{"compound": "wurtzite AlN", "system": "vacancy on the N sublattice (V_N), charge 0, spin 1/2, about Cs symmetry, nucleus: Al with 4 N at 1.88 to 1.89 Å, 3.05 Å from the atom with the most spin", "method": "HSE06", "remark": "the isotropic part lacks core polarization", "²⁷Al principal hyperfine constant Aii (smallest in magnitude) [MHz]": 18.4, "principal ²⁷Al hyperfine coupling of second-largest magnitude [MHz]": 18.6, "²⁷Al principal hyperfine constant Aii (largest in magnitude) [MHz]": 23.5}
{"compound": "theta-Al2O3", "system": "interstitial H (H_i), charge 0, spin 1/2, about Cs symmetry, nucleus: Al with 4 O at 1.76 to 1.82 Å and 1 H at 1.98 Å, 1.98 Å from the atom with the most spin, mean of 2 alike", "method": "HSE06", "remark": "this charge is never the stable one; the isotropic part lacks core polarization", "²⁷Al principal hyperfine constant Aii (smallest in magnitude) [MHz]": -5.41, "principal ²⁷Al hyperfine coupling of second-largest magnitude [MHz]": -5.52, "²⁷Al principal hyperfine constant Aii (largest in magnitude) [MHz]": 14.9}